First-principles data

| formula | symmetry | method | colour parameter L* | a* | b* coordinate in CIELAB colour space | CIELAB chroma C* |
|---|---|---|---|---|---|---|
| FeNi2Cu | I4/mmm | r2SCAN meta-GGA | 85 | 1 | 0.00 | 1 |
| Rh4PrB4 | P42/nmc, No. 137 | r2SCAN meta-GGA | 77 | 2 | -2 | 3 |
| Ga4Pt4Rh5 | I4/m, No. 87 | r2SCAN meta-GGA | 83 | 0.00 | 2 | 2 |
| ordered Hf0.5Zr0.5B2 | Pmmm, No. 47 | r2SCAN meta-GGA | 77 | 0.00 | 1 | 1 |
| Cu7PtPd4 | P-3m1, No. 164 | r2SCAN meta-GGA | 85 | 1 | 6 | 6 |
| Ir2Mg9Sr | I41/amd, No. 141 | r2SCAN meta-GGA | 84 | 0.00 | 0.00 | 0.00 |
| Al3Sr2Si | R-3m, No. 166 | r2SCAN meta-GGA | 82 | 1 | 4 | 5 |
| SrPdAl11 | C2/m | r2SCAN meta-GGA | 90 | 0.00 | 0.00 | 0.00 |